Computed values

compound; system; functional; remark; result
bare α-quartz SiO2(0001), closed by siloxane bridges; "etch step (*O)2SiF2 + HF(g) + NH3(g) → (*O)SiF3 + *OH + NH3(g) (HF breaking the Si-O back bond, with NH3 as the proton's relay; once the site has reacted with 2 HF), 1.44 nm² cell"; HSE06-D3(BJ)//r2SCAN+rVV10 with a ωB97M-V cluster correction; "r2SCAN+rVV10 missed its lab check on barriers; a barrierless path may exist; a higher saddle may lie on the way; the saddle covers only a later part of the step"; "activation energy barrier with the start of the path taken as zero 0.35 eV; ΔE‡ measured from the separated reactants -0.91 eV"
bare InAs(111)B-(2×2); reaction Ga(C2H5)3(g) → Ga(C2H5)2* + C2H5* (dissociative adsorption) at two atoms of one trimer (bare As and bare As), cell cross-section 1.92 nm² parallel to the surface; rev-vdW-DF2//r2SCAN+rVV10; r2SCAN+rVV10 missed its lab check on barriers; "surface reaction barrier from the adsorbed reactant, E_act 1.29 eV; apparent barrier referenced to separated reactants 0.50 eV; energetic span of the reaction path (largest rise from any state to a later one) 1.29 eV"
clean GaN(10-10) apart from one In atom occupying the nearest like top-layer site not bonded to the site; reaction CH3* + H* → CH4(g) (recombinative desorption) at two bonded surface atoms (Ga-CH3 and N-H), cell cross-section 1.32 nm² parallel to the surface; HSE06-D3(BJ)//r2SCAN+rVV10; r2SCAN+rVV10 missed its lab check on barriers; "energy barrier 2.46 eV; reverse activation barrier measured from the adsorbed final state 1.01 eV"
LaF3(0001) surface; ligand transfer F* + AlCl3 → Cl* + AlFCl2, which hands Cl to a top La atom (originally bonded to 9 F), simulation cell with a 1.33 nm² cross-section parallel to the surface; rev-vdW-DF2//r2SCAN+rVV10; "r2SCAN+rVV10 missed its lab check on barriers; a higher saddle may lie on the way; a lower path may exist"; "forward activation barrier starting from the adsorbed reactant 0.88 eV; energy of the TS referenced to the separated reactants -1.10 eV; reverse reaction barrier with the products still adsorbed 1.43 eV; overall energy barrier, desorption included (largest energy rise from any state to any later state) 2.18 eV"
Ni(111) with 1.2 I per nm² on its terrace; etch step *Ni + *I → NiI(g) (the Ni is an adatom, and takes I from the terrace), 0.83 nm² cell; rev-vdW-DF2//r2SCAN+rVV10; not checked against measurements; "reaction barrier 0.11 eV; reverse reaction barrier with the products still adsorbed 0.11 eV"
hydroxylated bixbyite Y2O3(111), OH_br density = 3.1 nm⁻² (br = bridging); reaction O-H* + SiH3(NiPr2) → O-SiH3* + HNiPr2 (first ligand exchange), cell cross-section 1.94 nm² parallel to the surface; rev-vdW-DF2//r2SCAN+rVV10; "r2SCAN+rVV10 missed its lab check on barriers; a higher saddle may lie on the way"; "surface reaction barrier from the adsorbed reactant, E_act 0.87 eV; apparent barrier referenced to separated reactants -0.18 eV; reverse activation barrier measured from the adsorbed final state 0.53 eV"
H/Ge(001)-(2×1); "reaction SnH4(g) + H* → SnH3* + H2(g) (exchange with a surface group; the two bonds swap partners) at a surface Ge atom, cell cross-section 2.56 nm² parallel to the surface"; HSE06-D3(BJ)//r2SCAN+rVV10; not checked against measurements; "surface reaction barrier from the adsorbed reactant, E_act 1.70 eV; apparent barrier referenced to separated reactants 1.32 eV; reverse activation barrier measured from the adsorbed final state 2.12 eV; overall activation energy, largest rise from any state to a later one, with desorption included 1.70 eV"
bare (110) surface of GaSb; etch step NF3(g) → F (on 1 Ga) + NF2 (on 1 Sb) (NF3 breaking its N-F bond), computational cell spanning 1.58 nm² in the surface plane; r2SCAN+rVV10; not checked against measurements; "E(TS) − E(adsorbed reactants) 0.07 eV; ΔE‡ measured from the separated reactants -0.12 eV; reverse barrier height 2.01 eV; overall Ea (max. rise from any state to a later state) 0.07 eV"
fluorinated tetragonal (rutile) GeO2(110) with surface densities of 5.6 nm⁻² terminal F and 5.6 nm⁻² bridging F; etch step *GeF2 + *O + HF(g) + HF(g) → *GeF2-F + *O-H + HF(g) (HF splitting its H-F bond over GeF2 and O, with a second HF as the proton's relay), site Ge initially bonded to O at 1.84, 1.84, 1.86, 1.86 Å and F at 1.92, 1.92 Å, 1.07 nm² cell; r2SCAN+rVV10; "not checked against measurements; sensitive to the slab's thickness"; "E(TS) − E(adsorbed reactants) 1.76 eV; ΔE‡ measured from the separated reactants 1.01 eV"
clean tungsten (110) surface; "reaction Cl* + AlMe2* → AlMe2Cl (ligand's removal by a reducing agent's fragment; following AlMe2Cl → AlMe2* + Cl*; the grafted Al is bonded to four W of the surface), cell cross-section 1.13 nm² parallel to the surface"; RPBE//r2SCAN+rVV10; "not checked against measurements; the starting surface has a lower form"; "energy barrier 0.35 eV; overall activation energy, largest rise from any state to a later one, with desorption included 1.24 eV"
Si-rich hydrogenated amorphous silicon nitride (a-SiN:H, 13 at.% H, Si52N56H16 supercell); reaction Si-N + HCl → Si-Cl + H-N of one molecule with one Si-N bond, bond with the minimum transition-state energy among those sampled; r2SCAN on r2SCAN+rVV10 geometries; "barely checked against measurements; the glass is a bond-switching model; probably about 0.2 eV too low, to judge by coupled cluster on molecules; the attacked bond doesn't fully break"; ΔE‡ relative to the molecule's lowest minimum beside the bond 0.14 eV
borosilicate glass with four B to 15 Si (modelled as Si30B8O72); reaction Si-O + NH3 → Si-NH2 + H-O of one molecule with one Si-O bond, at one 1.61 Å bond picked as typical, with the attacked Si bonded to 4 O, and the leaving O to 2 Si at an angle of 153° to the bond; r2SCAN on r2SCAN+rVV10 geometries; "barely checked against measurements; the glass is a bond-switching model; other bonds change too; probably about 0.2 eV too low, to judge by coupled cluster on molecules; includes the molecule's move from another atom, where it may react more easily"; ΔE‡ relative to the molecule's lowest minimum beside the bond 2.28 eV
diamond(111):H; reaction SiH3(g) + H* → SiH4(g) (abstraction by a radical) at a surface C atom, cell cross-section 0.88 nm² parallel to the surface; r2SCAN+rVV10; this method missed its lab check on barriers; "surface reaction barrier from the adsorbed reactant, E_act 0.55 eV; apparent barrier referenced to separated reactants 0.37 eV; reverse activation barrier measured from the adsorbed final state 0.13 eV; overall activation energy, largest rise from any state to a later one, with desorption included 0.59 eV"
β-Si3N4(0001) surface with 6.0 NH2/nm² and 6.0 NH/nm²; reaction N-H* + SiBr4 → N-SiBr3* + HBr (first ligand exchange), calculated in a cell of 1.50 square nanometers; RPBE//r2SCAN+rVV10; r2SCAN+rVV10 missed its lab check on barriers; "energy barrier, largest rise from a minimum to a saddle point 1.01 eV; E(TS) − E(separated reactants) 1.29 eV; Ea,rev, largest minimum-to-saddle rise 0.17 eV"
(2×1) Si0.5Ge0.5(100) with one hydrogen atom chemisorbed on each atom of the surface dimers; etch step Cl2(g) → Cl (on a further Si) + Cl (on the site's neighbour Si), with the surface's Si-Si parted, and Si-H formed (the first reaction of Cl2 near the Si-Si back bond of (*GeH)(*Si)2SiH), near the site: one Si that starts bonded to Si at 2.35, Ge at 2.38, Ge at 2.40 and Ge at 2.41 Å, 1.22 nm² cell; rev-vdW-DF2//r2SCAN+rVV10; "r2SCAN+rVV10 missed its lab check on barriers; another bond may react more easily; one random arrangement of the alloy; the path was followed in a higher electronic state"; "E(TS) − E(adsorbed reactants) -0.01 eV; ΔE‡ measured from the separated reactants -0.37 eV; reverse barrier height 1.44 eV; overall Ea (max. rise from any state to a later state) 0.00 eV"
amorphous Si2N2O with 1.7 NH2, 3.4 OH and 3.4 NH per nm²; reaction NH2* + H2O → OH* + NH3 (surface group's replacement), 1.18 nm² cell; RPBE//r2SCAN+rVV10; "not checked against measurements; its edge-sharing tetrahedra may be unusually reactive; one patch of a glass that a learned potential made"; "E(TS) − E(adsorbed reactants) 1.25 eV; E(TS) − E(separated reactants) 0.97 eV; E(TS) − E(adsorbed products) 0.70 eV"